First-principles data

Q: What does r²SCAN+rVV10//rev-vdW-DF2 give for the reaction Ru(chd)(CO)* → Ru(chd)* + CO* on Ru(10-15) (chd: 1,3-cyclohexadiene) (remark: the same calculation in rev-vdW-DF2 missed its lab check)?
A: The activation energy from the adsorbed reactant is 0.22 eV.